Crystal  Space group  Functional  Remark  ΔEf [eV atom⁻¹]
InGaAl2Sb4  Cm  DFT-PBEsol  -  -0.10
Cs6OTeS  P3m1  PBEsol+D3(BJ)  -  -1.17
Zn4S3Te  P-4m2  DFT (LDA)  doubtful: it includes the strain energy of another functional's geometry  -0.72
Hg3S2Te  R3m  DFT (r2SCAN)  -  -0.18